| Formula | Symmetry | Case | Functional | Remark | Result |
|---|---|---|---|---|---|
| OH/NH-covered β-Si3N4(0001), with 6.0 OH nm⁻² and 6.0 NH nm⁻² | - | H2O adsorbed on a full inhibitor layer of bis(dimethylamino)dimethylsilane (bound by SiMe2(NMe2)2 + H* → SiC4H12N* + C2H7N; 2.0 per nm²), slab cell with a surface area of 1.50 nm² | r2SCAN+rVV10 | the slab has a lower form | d_min(H_molecule–N_surface) 1.66 Å; d_min(O_molecule–H_surface) 1.66 Å; d_min(H_molecule–O_surface) 2.21 Å; largest relative O–H bond length change (elongation) in the adsorbed molecule 5 %; adsorbate net charge from Bader analysis -0.03 e |
| amorphous In-Ga-Zn-O (In:Ga:Zn = 1:1:4) | - | O atom (bonded to 1 In and 3 Zn; 3.37 Å from the defect) at an O vacancy (charge +2; the missing O was bonded to 1 In and 3 Zn; nearest metals In at 1.6 Å, Zn at 2.5 Å, Zn at 2.5 Å, Zn at 2.7 Å and Ga at 3.0 Å) | r²SCAN | such values missed their lab check; a learned potential made the glass | ¹⁷O quadrupolar coupling constant C_Q 3.51 MHz; EFG asymmetry parameter η 0.37 |
| amorphous In-Ga-O with In:Ga = 1:5 | - | O atom (bonded to 2 In and 2 Ga; 2.99 Å from the defect) at an O vacancy holding one H (charge -1; as H on metal; the missing O was bonded to 1 In and 3 Ga; nearest metals Ga at 1.5 Å, Ga at 2.1 Å, Ga at 2.1 Å, In at 2.3 Å and In at 3.5 Å) | HSE06 on r2SCAN geometries | such values missed their lab check; a learned potential made the glass; metals trap two of the electrons, and in HSE06 such forms are almost never as stable as charge +1 | ¹⁷O quadrupolar coupling constant C_Q 3.98 MHz |
| a shorted capacitor of polar (Pca21) Hf0.5Zr0.5O2 (001) between RuAl(110) electrodes | - | 6 cation planes thick, ordered alloy, CsCl-type RuAl strained to fit the film, abrupt single-domain model, polarization counted from cubic fluorite | LDA on r2SCAN+rVV10 geometries | the same calculation in r2SCAN+rVV10 missed its lab check; the film is so thin that its interfaces distort its middle; includes any change in the interface's bonding | change in electron barrier height on polarisation reversal (pointing away from the electrode minus towards it) 0.09 eV |
| hexagonal HfOsP | P-62m, no. 189 | structure optimized with r2SCAN | r²SCAN | - | specific Sharvin conductance, (0001) plane 0.714 ×10¹⁵ S/m²; specific Sharvin conductance, (10-10) plane 0.296 ×10¹⁵ S/m²; specific Sharvin conductance, (11-20) plane 0.294 ×10¹⁵ S/m²; specific Sharvin conductance, (10-11) plane 0.617 ×10¹⁵ S/m² |
| gas-phase dissociative ionization e⁻ + GeMe3(OiPr) → GeMe3⁺ + OiPr + 2 e⁻ | - | - | PBE0-D3(BJ)//ωB97X-D3(BJ) | not checked against measurements | reaction threshold energy from thermochemistry at 0 K 10.13 eV |
| CH3C(C)C(C)CH2* + O* → CH2C(C)C(C)CH2* + OH* step on the (0001) surface of Ru | - | - | r2SCAN+rVV10//rev-vdW-DF2 | not checked against measurements | reaction energy at infinite separation of the adsorbed species 0.68 eV |
| NO adlayer on the Al/Rh-terminated RhAl(110) surface | - | lateral cell area: 1.01 nm² | rev-vdW-DF2 | at best metastable in rev-vdW-DF2 | work function at a coverage of 15.8 per nm² 6.39 eV; average QTAIM (Bader) charge per adsorbate at 15.8 nm⁻² -0.57 e |
| one Ne atom on free-standing pristine monolayer 1T-PtSe2 | - | - | RPBE-D3(0) on r2SCAN+rVV10 geometries | r2SCAN+rVV10 missed its lab check on the few such cases measured; bonds of the sheet break open; may not be converged; partly strain, at r2SCAN+rVV10's lattice constant | transition-state energy ETS for crossing the membrane, relative to the free gas 5.71 eV; energy difference between the permeation transition state and the physisorbed state 5.74 eV |
| cubic In2O3 | - | missing O atom adjacent to Mg on the In site (v_{O}–Mg_{In}), charge +2, spin 1/2, on the In site with 6 O at a mean 2.19 Å, about C1 symmetry, nucleus: O with 1 Mg at 2.03 Å and 3 In at 2.19 to 2.36 Å, 2.44 Å from the atom with the most spin | r2SCAN on HSE06 geometries | in a test radical the isotropic part was over 25% off the all-electron value | ¹⁷O A_iso -56.7 MHz; ¹⁷O dipolar hyperfine coupling T (A∥ = a_iso + 2T) -50.9 MHz |
| amorphous InGaZnO4 of low density (5.53 g/cm³) | - | O atom (bonded to 1 In and 2 Ga at 1.88 to 2.18 Å), defect-free, quenched sample 6 | HSE06 on r2SCAN geometries | such values missed their lab check; a learned potential made the glass | ¹⁷O quadrupolar coupling constant C_Q 4.11 MHz |
| the reaction CHCHCHCHC(C)O* + O* → CCHCHCHC(C)O* + OH* on Ir(211) | - | - | optB88-vdW//rev-vdW-DF2 | not checked against measurements | reaction energy at infinite separation of the adsorbed species 0.15 eV |
| pair of neutral Ru and Os atoms in vacuum | - | lowest-energy state found, zero impact parameter, as a function of c.m. collision energy | scalar-relativistic r2SCAN | not checked against measurements; lacks spin-orbit coupling, which matters here | distance of closest approach r0 at E = 1 eV 1.698 Å; distance of closest approach r0 at E = 3 eV 1.646 Å; distance of closest approach r0 at E = 10 eV 1.532 Å; distance of closest approach r0 at E = 30 eV 1.375 Å; distance of closest approach r0 at E = 100 eV 1.163 Å |
| (102) TB in monoclinic HfO2 | - | - | GGA-PBEsol | not checked against measurements | interfacial energy of the grain boundary 1.009 J/m² |
| polar Pca2₁ phase of HfO2 with 6.25 cat.% Ni and compensating vacancies on 3.12% of O sites | - | zero stress, single Hf30Ni2O62 SQS, homogeneous polarization switching via Pbcm, O ions crossing the cation planes | GGA-PBEsol | not checked against measurements | polarisation switching barrier 172.9 meV per formula unit; energy offset of the reversed-polarization state from the starting state, without dopant migration 25.4 meV per formula unit; Ps along c (ΔP/2) 69.4 μC/cm2 |
| clean (100) surface of silicon with p(2×2) ordering of buckled dimers | - | N atom (bonded to 2 C and Ti, and to Si of the surface; one of 2 alike) of intact adsorbed Ti(NMe2)4, surface coverage 0.85 nm⁻² | HSE06 ΔSCF on r2SCAN+rVV10 geometries | its lab check passed, but had no case like this; partly dissociated, with a bond stretched by over 18% | nitrogen 1s ionisation energy referred to the adsorbate-free surface's vacuum level after calibration against a single measured line 404.32 eV |
| a free-standing (011) film of 8 cation layers cut from polar orthorhombic (Pca21) Hf0.5Zr0.5O2 | - | polar axis c, Hf and Zr in alternate planes, with 3 H2O taken up on each face per 37 Å² cell | r2SCAN+rVV10 | not checked against measurements | (d_7,8 − d_bulk)/d_bulk for cation planes numbered from the +P face 2.4 % |
| alpha-cristobalite SiO2 (101) surface, single silanol coverage 4.9 /nm² | - | reaction O-SiH2(NEt2)* + H2O + H2O → O-SiH2(OH)* + HNEt2 + H2O (co-reactant's ligand exchange; following O-H* + SiH2(NEt2)2 → O-SiH2(NEt2)* + HNEt2; the grafted Si is bonded to one O of the surface), lateral cell area of 1.63 nm² | HSE06-D3(BJ)//r2SCAN+rVV10 | r2SCAN+rVV10 missed its lab check on barriers; a higher saddle may lie on the way | forward reaction barrier from the adsorbed state 1.13 eV; ΔE‡ measured from the infinitely separated reactants 0.02 eV; ΔE‡_rev (referenced to an intermediate) 1.07 eV |
| aqueous reaction Si(OH)3-NHSiH3 + H2PO4⁻ (Si–N scission, SiN_x cluster model) | - | extra explicit waters: 3, etchant: 1 M, mechanism: associative | LC-ωPBE-D3(BJ)/SMD//B3LYP-D4 | this method missed its lab check | ΔG(separated reactants → reactant complex) at 25 °C 3.3 kJ/mol; free energy of TS1 (Si–O formation with H transfer) relative to the isolated reactants at 25 °C 58.0 kJ/mol; Gibbs free energy change for forming the intermediate adduct from the separated reactants at 25 °C -2.5 kJ/mol; Gibbs free energy of TS2 (Si–N bond cleavage) relative to the separated reactants at 25 °C 6.9 kJ/mol; free energy of the product complex with respect to the isolated reactants at 25 °C -28.6 kJ/mol |
| the reaction cyclo[CCHCHCHCH]* → CHCHCHCHC* on Ni(111) | - | - | rev-vdW-DF2 | this method missed its lab check | transition-state energy relative to the adsorbed reactant 0.58 eV |
| O adlayer on the mixed Al/Co-terminated CoAl(110) surface | - | lateral cell area: 0.91 nm² | r2SCAN+rVV10//rev-vdW-DF2 | not checked against measurements; the energy of spin polarization is rev-vdW-DF2's; the slab's lower magnetic state isn't used | E_f per adsorbate at 4.4 nm⁻² (average, referenced to O2(g)) -3.54 eV; E_f per adsorbate at 6.6 nm⁻² (average, referenced to O2(g)) -3.56 eV; E_f per adsorbate at 8.8 nm⁻² (average, referenced to O2(g)) -3.58 eV; E_f per adsorbate at 11.0 nm⁻² (average, referenced to O2(g)) -3.51 eV |
| amorphous In-Ga-Zn-O (In:Ga:Zn = 5:1:3) | - | O atom (neighbours Ga at 1.86 Å (which has 4 O), In at 2.10 Å (5 O), In at 2.27 Å (6 O); 2.73 Å from the defect) at an O vacancy (charge +2; the missing O was bonded to 1 In, 1 Ga and 2 Zn; nearest metals Zn at 2.0 Å, Zn at 2.3 Å, In at 2.6 Å, Ga at 2.9 Å and Ga at 3.2 Å) | HSE06 on r2SCAN geometries | such values missed their lab check; a learned potential made the glass; includes a lasting rearrangement of the glass | ¹⁷O quadrupolar coupling constant C_Q -6.03 MHz; EFG asymmetry parameter η 0.80 |
| clean Si(001)-2×1 at an in-plane strain of −1.5% | - | reaction Te (adatom) + Si (top layer) → Te (top layer) + Si (adatom) (an adatom's exchange into the top layer), lateral cell area of 2.29 nm² | transition-state theory on rev-vdW-DF2//r2SCAN+rVV10 | not checked against measurements | common logarithm of the reaction rate constant over the barrier (s⁻¹) at T = 400 °C 0.8; common logarithm of the reaction rate constant over the barrier (s⁻¹) at T = 600 °C 3.6; common logarithm of the reaction rate constant over the barrier (s⁻¹) at T = 800 °C 5.3; common logarithm of the reaction rate constant over the barrier (s⁻¹) at T = 1000 °C 6.5 |
| NH2 on hydroxylated bixbyite Y2O3(111) with 3.1 bridging OH per nm² | - | coverage 0.52 × 10¹⁴ cm⁻², molecular state | rev-vdW-DF2//r2SCAN+rVV10 | not checked against measurements | Ead (negative values indicate attraction to the surface) -0.91 eV |
| [Fe(C3H2O4)(H2O)4]⁺ cation in water | - | octahedral, sextet, ligand bound by 2 carboxyl O; ligand, in any protonation state: malonate | ωB97M-V/SMD//B3LYP-D4 with no outer waters | - | Wiberg bond index (WBI) for Fe–O(carboxyl) 0.42; smallest Wiberg bond order among the Fe–OH2 bonds 0.19; WBI_max(Fe–OH₂) 0.22 |
| dissociation of adsorbed CH3C(C)O into adsorbed CH2C(C)O and H on Mo(110) | - | - | optB88-vdW//rev-vdW-DF2 | not checked against measurements | reaction energy at infinite separation of the adsorbed species -0.20 eV |
| 4H-SiC | P6_3mc, no. 186 | O in an interstitial position adjacent to Be on the Si site (O_{i}–Be_{Si}), 4H polytype, charge -2, Cs symmetry, atom: the defect's O, with 1 C, 1 Be and 1 Si as neighbours | r²SCAN | - | highest single-atom vibrational wavenumber with all other atoms frozen 897 cm^-1; second-highest vibrational wavenumber from the single-atom partial Hessian (all other atoms frozen) 555 cm^-1; lowest principal Einstein frequency of the atom with the rest of the lattice held fixed 271 cm^-1 |
| a Si vacancy near the interface of Si3N4 on Si(001) | - | 3.8 Å into the Si from interface 2, at a site bonded to 4 Si | HSE | one site in one model | integrated spin density in charge state -2 0.00 Bohr magnetons; shortest distance between Si atoms on opposite sides of the vacancy, charge state -2 2.53 Å |
| L12 CuAu3 | - | structure optimized with r2SCAN | r2SCAN + Boltzmann transport with a constant relaxation time | this method missed its lab check on Hall coefficients for a constant mean free path | ordinary Hall effect (OHE) coefficient at 295 K (weak field, negative for electrons) -0.669 ×10⁻¹⁰ m³/C |
| rhombohedral ScI3 | R-3, no. 148 | - | optB88-vdW//rev-vdW-DF2 | not checked against measurements | E_form (from solid Sc and I₂ gas) -1.66 eV per atom |
| amorphous In-Zn oxide (In:Zn = 1:3) | - | In atom (bonded to 5 O at 2.08 to 2.19 Å), defect-free, quenched sample 1 | r²SCAN | such values missed their lab check, which had only other elements; a learned potential made the glass | ¹¹⁵In NMR quadrupolar coupling parameter C_Q 228 MHz; EFG asymmetry parameter η 0.43 |
| Al2Y | Fd-3m | antisite disorder, long-range order parameter 0.76, where 1 is ordered and 0 random | GGA-PBEsol | - | density of states at the Fermi level 0.57 states/(eV atom); energy per atom relative to the perfect crystal 0.164 eV per atom |